Calculated properties

As2O3F4 (C2/c) was studied in r²SCAN, where its bulk modulus B0 equals 19 GPa.

Within r2SCAN+U, monoclinic Cu₃Co₃O₈ (C2/m) is found to have a bulk modulus B0 of 203 GPa.

Within r²SCAN, tetragonal Mn₄NiIrAs (P4/mmm) is found to have a bulk modulus B0 of 103 GPa.

monoclinic Mn₃CH (C2) was studied in r²SCAN, where its bulk modulus B0 equals 127 GPa.

orthorhombic BeMo₂O₄ (Ima2) was studied in r2SCAN+U, where its bulk modulus B0 equals 183 GPa.

tetragonal MgAlON (P4/mmm) was studied in r²SCAN, where its bulk modulus B0 equals 215 GPa.

Within r2SCAN+U, tetragonal LiMgNiMoO₄ (I-4m2) is found to have a bulk modulus B0 of 168 GPa.

tetragonal Cr₄Pd (I4/mmm) was studied in r2SCAN+rVV10, where its bulk modulus B0 equals 120 GPa.

Within r²SCAN, trigonal CoPdGa₃ (P3m1) is found to have a bulk modulus B0 of 144 GPa.

Within r²SCAN, antiperovskite Mg₃SbN is found to have a bulk modulus B0 of 86 GPa.

orthorhombic WCo₂B (Cmcm) was studied in r²SCAN, where its bulk modulus B0 equals 340 GPa.

Within r²SCAN, Ca2BN2H (Pnma) is found to have a bulk modulus B0 of 72 GPa.

Within r²SCAN, orthorhombic ErCrCoSi₂ (Cmme) is found to have a bulk modulus B0 of 120 GPa.

cubic Fe₃Zn₃Ge₄ (Im-3m) was studied in r²SCAN, where its bulk modulus B0 equals 90 GPa.

Within r2SCAN+U, trigonal Fe₂TcO₅ (P-3c1) is found to have a bulk modulus B0 of 206 GPa.

Within r²SCAN, rhombohedral Ca₃P₂ (R-3c) is found to have a bulk modulus B0 of 45 GPa.

cubic Fe₃Pt (Fm-3m) was studied in r²SCAN, where its bulk modulus B0 equals 198 GPa.

rhombohedral BaPbAc₂Ni₂Ru₂O₁₂ (R-3) was studied in r²SCAN, where its bulk modulus B0 equals 160 GPa.

Within r²SCAN, orthorhombic CsSrI₃ (Pnma) is found to have a bulk modulus B0 of 16 GPa.

monoclinic ordered Zr₀.₅Ti₀.₅S₃ (Pm) was studied in r2SCAN+rVV10, where its bulk modulus B0 equals 43 GPa.

Within r²SCAN, monoclinic Sr₄Ru₂TeO₁₂ (C2/m) is found to have a bulk modulus B0 of 118 GPa.

Within r²SCAN, cubic Ti₃Co₈ZnSi₄ (Pm-3m) is found to have a bulk modulus B0 of 218 GPa.

LiZnP (P63/mmc) was studied in r²SCAN, where its bulk modulus B0 equals 50 GPa.

Within r2SCAN+U, monoclinic Y₂VO₅ (C2/c) is found to have a bulk modulus B0 of 96 GPa.